Calculated properties

At the HSE06 on r²SCAN geometries level, an H atom (neighbours Zn at 1.57 Å (which has 3 O), Zn at 1.70 Å (3 O); nearest O at 2.44 and 2.47 Å) at an O vacancy with one H 2.2 Å away (charge -1; as H on metal; the missing O was bonded to 4 Zn; the metals nearest to the vacant site are Zn at 1.6 Å, Zn at 1.6 Å, Zn at 1.9 Å, Zn at 2.3 Å and Zn at 3.4 Å) in amorphous indium-zinc oxide (1:5 In:Zn) (remark: such values missed their lab check, which had only other elements; a learned potential made the glass; it may ionize in a larger cell; metals trap two of the electrons, and in HSE06 such forms are almost never as stable as charge +1) shows a nuclear quadrupole coupling constant C_Q of ²H of 0.067 MHz and a quadrupolar asymmetry of 0.49.

According to r²SCAN, an H atom (of a hydroxyl; nearest O at 0.981 and 2.10 Å; its O has Zn at 2.04 Å (which has 4 O), In at 2.19 Å (5 O), In at 2.48 Å (6 O)) at interstitial H (charge -1; as a hydroxyl; nearest metals Zn at 2.6 Å, In at 2.7 Å, In at 3.0 Å, In at 3.1 Å and In at 3.1 Å) in a-InGaZnO (In:Ga:Zn = 2:1:1) (remark: such values missed their lab check, which had only other elements; a learned potential made the glass; metals trap two of the electrons, and in HSE06 such forms are almost never as stable as charge +1; includes a lasting rearrangement of the glass) has a nuclear quadrupole coupling constant C_Q of ²H of 0.250 MHz and a quadrupolar asymmetry of 0.06.

According to HSE06 on r²SCAN geometries, an H atom (neighbours Ga at 1.59 Å (which has 3 O); nearest O at 2.59 and 2.69 Å) at an O vacancy holding one H (charge +1; as H on metal; the missing O was bonded to 4 Ga; nearest metals Ga at 1.9 Å, Ga at 2.2 Å, Ga at 2.3 Å, Ga at 2.5 Å and Ga at 3.3 Å) in amorphous indium-gallium oxide (1:5 In:Ga) (remark: such values missed their lab check, which had only other elements; a learned potential made the glass) has a nuclear quadrupole coupling constant C_Q of ²H of 0.073 MHz and a quadrupolar asymmetry of 0.10.

According to LAK on r²SCAN geometries, an H atom (neighbours In at 1.81 Å (which has 5 O); nearest O at 2.48 and 2.50 Å) at an O vacancy holding one H (charge -1; as H on metal; the missing O was bonded to 2 In and 1 Ga; nearest metals Ga at 1.5 Å, In at 1.8 Å, In at 2.3 Å, Ga at 3.0 Å and Ga at 3.3 Å) in amorphous indium-gallium oxide (1:1 In:Ga) (remark: such values missed their lab check, which had only other elements; a learned potential made the glass; it may ionize in a larger cell; metals trap two of the electrons, and in HSE06 such forms are almost never as stable as charge +1) has a nuclear quadrupole coupling constant C_Q of ²H of 0.045 MHz and a quadrupolar asymmetry of 0.33.

According to LAK on r²SCAN geometries, an H atom (neighbours Ga at 1.65 Å (which has 3 O), Zn at 1.83 Å (3 O); nearest O at 2.57 and 2.65 Å) at an O vacancy holding two H (charge +2; as one H on metal and a hydroxyl; the missing O was bonded to 2 In, 1 Ga and 1 Zn; nearest metals Zn at 1.8 Å, Ga at 1.9 Å, In at 2.8 Å, In at 2.8 Å and In at 3.2 Å) in amorphous In-Ga-Zn oxide (In:Ga:Zn = 3:2:1) (remark: such values missed their lab check, which had only other elements; a learned potential made the glass) has a nuclear quadrupole coupling constant C_Q of ²H of 0.078 MHz and a quadrupolar asymmetry of 0.11.

According to r²SCAN, an H atom (neighbours Ga at 1.55 Å (which has 3 O), Ga at 2.17 Å (3 O); nearest O at 2.43 and 2.49 Å; H at 2.13 Å) at an O vacancy holding two H (charge 0; as two H on metals; the missing O was bonded to 3 Ga; nearest metals Ga at 1.7 Å, Ga at 1.9 Å, Ga at 2.3 Å, Ga at 3.3 Å and Ga at 3.4 Å) in amorphous gallium-zinc oxide (5:1 Ga:Zn) (remark: such values missed their lab check, which had only other elements; a learned potential made the glass) has a nuclear quadrupole coupling constant C_Q of ²H of 0.080 MHz and a quadrupolar asymmetry of 0.19.

According to r²SCAN, an H atom (of a hydroxyl; nearest O at 1.003 and 1.68 Å; its O has In at 2.12 Å (which has 6 O), In at 2.24 Å (4 O), In at 2.50 Å (6 O)) at interstitial H (charge -1; as a hydroxyl; nearest metals Zn at 2.4 Å, In at 2.6 Å, In at 2.9 Å, In at 3.0 Å and In at 3.0 Å) in amorphous indium-zinc oxide (5:1 In:Zn) (remark: such values missed their lab check, which had only other elements; a learned potential made the glass; the structure isn't a minimum in HSE06; it may ionize in a larger cell; metals trap two of the electrons, and in HSE06 such forms are almost never as stable as charge +1; includes a lasting rearrangement of the glass) has a nuclear quadrupole coupling constant C_Q of ²H of 0.186 MHz and a quadrupolar asymmetry of 0.05.

At the r²SCAN level, an H atom (neighbours Zn at 1.75 Å (which has 3 O), Zn at 1.79 Å (3 O), Zn at 1.90 Å (4 O); nearest O at 2.54 and 2.55 Å) at interstitial H (charge -1; as H on metal; nearest metals Zn at 1.7 Å, Zn at 1.8 Å, Zn at 1.9 Å, Zn at 2.6 Å and Zn at 3.3 Å) in amorphous gallium-zinc oxide (1:2 Ga:Zn) (remark: such values missed their lab check, which had only other elements; a learned potential made the glass; usually not the lowest form at this charge) shows a nuclear quadrupole coupling constant C_Q of ²H of -0.039 MHz and a quadrupolar asymmetry of 0.54.

At the HSE06 on r²SCAN geometries level, an H atom (neighbours In at 1.89 Å (which has 4 O), In at 2.08 Å (5 O); nearest O at 2.67 and 2.85 Å) at an O vacancy holding one H (charge +1; as H on metal; the missing O was bonded to 3 In and 1 Zn; nearest metals In at 2.0 Å, Zn at 2.2 Å, In at 2.2 Å, In at 2.7 Å and Zn at 3.3 Å) in amorphous indium-zinc oxide (2:1 In:Zn) (remark: such values missed their lab check, which had only other elements; a learned potential made the glass) shows a nuclear quadrupole coupling constant C_Q of ²H of 0.042 MHz and a quadrupolar asymmetry of 0.49.

At the LAK on r²SCAN geometries level, an H atom (of a hydroxyl; nearest O at 0.976 and 2.17 Å; its O has Ga at 1.87 Å (which has 4 O), Ga at 1.96 Å (6 O)) at interstitial H (charge +1; as a hydroxyl; nearest metals Ga at 2.4 Å, Ga at 2.5 Å, In at 3.0 Å, Ga at 3.2 Å and Ga at 3.3 Å) in amorphous indium-gallium oxide (1:2 In:Ga) (remark: such values missed their lab check, which had only other elements; a learned potential made the glass; includes a lasting rearrangement of the glass) shows a nuclear quadrupole coupling constant C_Q of ²H of 0.264 MHz and a quadrupolar asymmetry of 0.06.

At the HSE06 on r²SCAN geometries level, an H atom (of a hydroxyl; nearest O at 0.974 and 2.35 Å; its O has Ga at 1.85 Å (which has 4 O), Zn at 2.00 Å (4 O)) at interstitial H (charge +1; as a hydroxyl; nearest metals Ga at 2.4 Å, Zn at 2.5 Å, Ga at 3.2 Å, Ga at 3.3 Å and In at 3.4 Å) in a-InGaZnO₄ cooled at a rate of 270 × 10¹² K/s (remark: such values missed their lab check, which had only other elements; a learned potential made the glass) shows a nuclear quadrupole coupling constant C_Q of ²H of 0.274 MHz and a quadrupolar asymmetry of 0.05.

According to r²SCAN, an H atom (neighbours Ga at 1.57 Å (which has 3 O), Zn at 1.72 Å (3 O); nearest O at 2.48 and 2.59 Å) at an O vacancy with one H 3.2 Å away (charge -1; as H on metal; the missing O was bonded to 1 In, 1 Ga and 1 Zn; the metals nearest to the vacant site are In at 1.7 Å, In at 2.0 Å, In at 2.3 Å, Zn at 2.3 Å and Zn at 3.7 Å) in amorphous In-Ga-Zn oxide (In:Ga:Zn = 5:1:6) (remark: such values missed their lab check, which had only other elements; a learned potential made the glass; the structure isn't a minimum in HSE06; metals trap two of the electrons, and in HSE06 such forms are almost never as stable as charge +1) has a nuclear quadrupole coupling constant C_Q of ²H of 0.095 MHz and a quadrupolar asymmetry of 0.15.

According to LAK on r²SCAN geometries, an H atom (of a hydroxyl; nearest O at 0.983 and 1.89 Å; its O has In at 2.16 Å (which has 6 O), In at 2.32 Å (6 O), In at 2.48 Å (6 O)) at interstitial H (charge -1; as a hydroxyl; nearest metals In at 2.5 Å, In at 2.5 Å, Zn at 2.5 Å, In at 2.8 Å and In at 3.0 Å) in amorphous In-Ga-Zn oxide (In:Ga:Zn = 4:1:1) (remark: such values missed their lab check, which had only other elements; a learned potential made the glass; metals trap two of the electrons, and in HSE06 such forms are almost never as stable as charge +1; includes a lasting rearrangement of the glass) has a nuclear quadrupole coupling constant C_Q of ²H of 0.238 MHz and a quadrupolar asymmetry of 0.06.

According to HSE06 on r²SCAN geometries, an H atom (of a hydroxyl; nearest O at 0.973 and 2.47 Å; its O has Ga at 1.93 Å (which has 4 O), Ga at 1.95 Å (4 O)) at an O vacancy with two H 3.4 and 5.8 Å away (charge +2; as one H on metal and a hydroxyl; the missing O was bonded to 2 Ga and 1 Zn; the metals nearest to the vacant site are Ga at 1.7 Å, Ga at 2.0 Å, Zn at 2.2 Å, Ga at 3.3 Å and Zn at 3.4 Å) in amorphous gallium-zinc oxide (2:1 Ga:Zn) (remark: such values missed their lab check, which had only other elements; a learned potential made the glass; includes a lasting rearrangement of the glass) has a nuclear quadrupole coupling constant C_Q of ²H of 0.281 MHz and a quadrupolar asymmetry of 0.09.

At the r²SCAN level, an H atom (neighbours Zn at 1.67 Å (which has 2 O), Zn at 1.88 Å (3 O), Zn at 2.04 Å (4 O); nearest O at 2.52 and 2.64 Å) at an O vacancy holding two H (charge 0; as two H on metals; the missing O was bonded to 1 Ga and 3 Zn; nearest metals Zn at 1.6 Å, Ga at 2.0 Å, Zn at 2.2 Å, Zn at 2.3 Å and Ga at 3.3 Å) in amorphous Ga-Zn oxide (Ga:Zn = 1:5) (remark: such values missed their lab check, which had only other elements; a learned potential made the glass) shows a nuclear quadrupole coupling constant C_Q of ²H of 0.039 MHz and a quadrupolar asymmetry of 0.64.

According to HSE06 on r²SCAN geometries, an H atom (of a hydroxyl; nearest O at 0.969 and 2.82 Å; its O has Ga at 1.86 Å (which has 4 O), Zn at 2.07 Å (5 O)) at interstitial H (charge -1; as a hydroxyl; nearest metals Ga at 2.3 Å, Zn at 2.5 Å, Zn at 3.0 Å, In at 3.2 Å and Zn at 3.4 Å) in a-InGaZnO (In:Ga:Zn = 1:3:2) (remark: such values missed their lab check, which had only other elements; a learned potential made the glass; metals trap two of the electrons, and in HSE06 such forms are almost never as stable as charge +1) has a nuclear quadrupole coupling constant C_Q of ²H of 0.294 MHz and a quadrupolar asymmetry of 0.09.

According to r²SCAN, an H atom (neighbours Ga at 1.66 Å (which has 4 O), In at 2.15 Å (4 O); nearest O at 2.37 and 2.50 Å) at an O vacancy with one H 2.2 Å away (charge -1; as H on metal; the missing O was bonded to 2 Ga and 1 Zn; the metals nearest to the vacant site are Ga at 1.6 Å, Zn at 1.7 Å, Ga at 2.7 Å, Zn at 3.1 Å and Zn at 3.2 Å) in a-InGaZnO (In:Ga:Zn = 1:1:2) (remark: such values missed their lab check, which had only other elements; a learned potential made the glass; metals trap two of the electrons, and in HSE06 such forms are almost never as stable as charge +1; includes a lasting rearrangement of the glass) has a nuclear quadrupole coupling constant C_Q of ²H of 0.048 MHz and a quadrupolar asymmetry of 0.47.

At the r²SCAN level, an H atom (neighbours Ga at 1.61 Å (which has 4 O); nearest O at 2.58 and 2.63 Å) at interstitial H (charge -1; as H on metal; nearest metals Ga at 1.6 Å, Ga at 2.7 Å, Zn at 2.7 Å, Zn at 3.0 Å and Zn at 3.3 Å) in a-InGaZnO (In:Ga:Zn = 1:2:1) (remark: such values missed their lab check, which had only other elements; a learned potential made the glass; usually not the lowest form at this charge) shows a nuclear quadrupole coupling constant C_Q of ²H of 0.062 MHz and a quadrupolar asymmetry of 0.05.

At the HSE06 on r²SCAN geometries level, an H atom (of a hydroxyl; nearest O at 1.015 and 1.61 Å; its O has In at 2.14 Å (which has 5 O), In at 2.27 Å (6 O), In at 2.42 Å (6 O)) at interstitial H (charge +1; as a hydroxyl; nearest metals In at 2.5 Å, In at 2.6 Å, In at 2.7 Å, In at 2.8 Å and In at 2.9 Å) in amorphous form of In₂O₃ (remark: such values missed their lab check, which had only other elements; a learned potential made the glass) shows a nuclear quadrupole coupling constant C_Q of ²H of 0.160 MHz and a quadrupolar asymmetry of 0.07.

At the LAK on r²SCAN geometries level, an H atom (neighbours Zn at 1.64 Å (which has 3 O), Zn at 1.65 Å (3 O); nearest O at 2.67 and 2.73 Å) at an O vacancy holding one H (charge -1; as H on metal; the missing O was bonded to 1 In and 3 Zn; nearest metals Zn at 1.9 Å, Zn at 2.0 Å, Zn at 2.1 Å, In at 2.2 Å and Zn at 3.1 Å) in amorphous indium-zinc oxide (1:3 In:Zn) (remark: such values missed their lab check, which had only other elements; a learned potential made the glass; it may ionize in a larger cell; metals trap two of the electrons, and in HSE06 such forms are almost never as stable as charge +1) shows a nuclear quadrupole coupling constant C_Q of ²H of 0.084 MHz and a quadrupolar asymmetry of 0.26.

At the r²SCAN level, an H atom (neighbours Ga at 1.76 Å (which has 5 O), In at 1.88 Å (4 O); nearest O at 2.47 and 2.50 Å) at interstitial H (charge -1; as H on metal; nearest metals Ga at 1.8 Å, In at 1.9 Å, Zn at 3.0 Å, In at 3.4 Å and In at 3.4 Å) in a-InGaZnO (In:Ga:Zn = 3:1:1) (remark: such values missed their lab check, which had only other elements; a learned potential made the glass; usually not the lowest form at this charge) shows a nuclear quadrupole coupling constant C_Q of ²H of 0.061 MHz and a quadrupolar asymmetry of 0.23.

At the LAK on r²SCAN geometries level, an H atom (of a hydroxyl; nearest O at 1.001 and 1.66 Å; its O has Zn at 2.18 Å (which has 6 O), In at 2.20 Å (3 O), In at 2.28 Å (6 O)) at interstitial H (charge -1; as a hydroxyl; nearest metals Zn at 2.2 Å, In at 2.4 Å, In at 2.6 Å, In at 2.8 Å and Ga at 3.3 Å) in amorphous In-Ga-Zn oxide (In:Ga:Zn = 2:3:1) (remark: such values missed their lab check, which had only other elements; a learned potential made the glass; metals trap two of the electrons, and in HSE06 such forms are almost never as stable as charge +1) shows a nuclear quadrupole coupling constant C_Q of ²H of 0.191 MHz and a quadrupolar asymmetry of 0.09.

At the r²SCAN level, an H atom (neighbours Zn at 1.75 Å (which has 3 O), In at 1.91 Å (5 O); nearest O at 2.40 and 2.52 Å) at an O vacancy holding two H (charge 0; as two H on metals; the missing O was bonded to 1 Ga and 3 Zn; nearest metals Ga at 1.6 Å, Zn at 2.1 Å, Zn at 2.2 Å, Zn at 2.7 Å and Zn at 3.4 Å) in amorphous In-Ga-Zn oxide (In:Ga:Zn = 1:3:6) (remark: such values missed their lab check, which had only other elements; a learned potential made the glass; the sign means little, as η is near 1) shows a nuclear quadrupole coupling constant C_Q of ²H of -0.032 MHz and a quadrupolar asymmetry of 0.99.

At the r²SCAN level, an H atom (of a hydroxyl; nearest O at 1.011 and 1.61 Å; its O has Ga at 1.89 Å (which has 4 O), Zn at 2.01 Å (4 O), Zn at 2.25 Å (4 O)) at interstitial H (charge +1; as a hydroxyl; nearest metals Ga at 2.3 Å, Zn at 2.4 Å, Zn at 2.5 Å, Ga at 2.7 Å and Ga at 2.8 Å) in amorphous gallium-zinc oxide (1:1 Ga:Zn) (remark: such values missed their lab check, which had only other elements; a learned potential made the glass) shows a nuclear quadrupole coupling constant C_Q of ²H of 0.167 MHz and a quadrupolar asymmetry of 0.09.